Zr8GaGe7O32 [I-4, No. 82] by HSE06 -> formation enthalpy -2.6 eV atom⁻¹
TiZrC [C2/m, No. 12] by r2SCAN -> formation enthalpy -0.7 eV atom⁻¹
Ba3Pd2Zn3 [Cmcm] by PBEsol -> formation enthalpy -0.4 eV atom⁻¹
L12 Ni3Cr [Pm-3m, No. 221] by r2SCAN -> formation enthalpy 0.0 eV atom⁻¹